Simulation summary

According to DFT (r2SCAN), monoclinic TiPtTe4 (titanium platinum telluride) (P2/m, monoclinic) has a near-Fermi-level density of states (DOS, window half-width ≈ 0.2 eV) of 0.449 states/eV per atom, a spin polarization near EF of 39.79 % and a highest spin moment of any atom of 0.252 Bohr magnetons. At the DFT (r2SCAN) level, orthorhombic Co-Cu-Al compound CoCuAl2 (Cmme, orthorhombic) ((001) biaxial strain, ε = +3%) shows a near-Fermi-level density of states (DOS, window half-width ≈ 0.2 eV) of 0.125 states/eV per atom. According to optB88-vdW, orthorhombic TiMoSi2 (titanium molybdenum silicide) (Pmc21, orthorhombic) (biaxially strained by +2.25% in the (100) plane, cell otherwise fixed) has a near-Fermi-level density of states (DOS, window half-width ≈ 0.2 eV) of 0.872 states/eV per atom. According to DFT (r2SCAN), Bh CoPt has a near-Fermi-level density of states (DOS, window half-width ≈ 0.2 eV) of 0.862 states/eV per atom, a mean Fermi velocity ⟨vF⟩ of 4.215 10⁵ m/s, a spin polarization near EF of -64.06 % and a highest spin moment of any atom of 2.082 Bohr magnetons. As measured, CoPt (CuAuI type, P4/mmm) has an ordered moment of 1.6 μB (for Co, atomically ordered). At the RPBE level, a freestanding sheet of NbSnS4 (niobium tin sulfide) shows a near-Fermi-level density of states (DOS, window half-width ≈ 0.2 eV) of 0.454 states/eV per atom. At the DFT (r2SCAN) level, Mn5FeSn2 (Amm2) (at 15 GPa) (remark: doubtful) shows a near-Fermi-level density of states (DOS, window half-width ≈ 0.2 eV) of 0.694 states/eV per atom and a spin polarization near EF of 11.62 %. At the DFT (LDA) level, orthorhombic LiPbAlAs2 (lithium lead aluminum arsenide) (Pmmm, orthorhombic) shows a near-Fermi-level density of states (DOS, window half-width ≈ 0.2 eV) of 0.464 states/eV per atom. At the DFT-PBEsol level, orthorhombic Fe-Co-Pt-Rh compound FeCoPtRh (Pmmm, orthorhombic) (at the lattice parameters of FeCoPtNi) shows a near-Fermi-level density of states (DOS, window half-width ≈ 0.2 eV) of 1.129 states/eV per atom, a mean Fermi velocity ⟨vF⟩ of 3.063 10⁵ m/s, a spin polarization near EF of 17.91 % and a highest spin moment of any atom of 2.650 Bohr magnetons. At the PBE+D2 level, MnP-type FeAs (Pnma) (remark: doubtful) shows a near-Fermi-level density of states (DOS, window half-width ≈ 0.2 eV) of 0.301 states/eV per atom. At the DFT-PBEsol level, CrNbS4 (Cmmm) (+1% uniaxial strain along [001]) shows a near-Fermi-level density of states (DOS, window half-width ≈ 0.2 eV) of 0.497 states/eV per atom, a spin polarization near EF of 25.42 %, a highest spin moment of any atom of 2.166 Bohr magnetons, an energy relative to the unstrained structure of 0.557 meV atom⁻¹ and a uniaxial normal stress (compression negative) of 1.148 GPa. At the DFT (r2SCAN) level, TaOS (Cmmm) (at 8 GPa) shows a near-Fermi-level density of states (DOS, window half-width ≈ 0.2 eV) of 0.427 states/eV per atom. At the DFT (LDA) level, SiIn (Pm-3m) shows a near-Fermi-level density of states (DOS, window half-width ≈ 0.2 eV) of 0.509 states/eV per atom and a mean Fermi velocity ⟨vF⟩ of 13.16 10⁵ m/s. According to DFT (r2SCAN), orthorhombic WRuO4 (tungsten ruthenium oxide) (Cmmm, orthorhombic) (biaxially strained by +2.4% in the (001) plane, cell otherwise fixed) has a near-Fermi-level density of states (DOS, window half-width ≈ 0.2 eV) of 0.410 states/eV per atom. At the DFT-PBEsol level, tetragonal calcium copper oxychloride (I4/mmm, tetragonal) ((001) biaxial strain, ε = +1.2%) shows a near-Fermi-level density of states (DOS, window half-width ≈ 0.2 eV) of 0.134 states/eV per atom, an energy relative to the unstrained structure of 2.716 meV atom⁻¹ and an average in-plane normal stress (+ tensile, − compressive) of 2.377 GPa. At the DFT (LDA) level, tetragonal Ti-Cu compound TiCu (P4/nmm, tetragonal) shows a near-Fermi-level density of states (DOS, window half-width ≈ 0.2 eV) of 0.585 states/eV per atom and a mean Fermi velocity ⟨vF⟩ of 3.961 10⁵ m/s. At the DFT (LDA) level, orthorhombic ordered Hf0.5Ti0.5Si (Pmc21, orthorhombic) shows a near-Fermi-level density of states (DOS, window half-width ≈ 0.2 eV) of 0.286 states/eV per atom.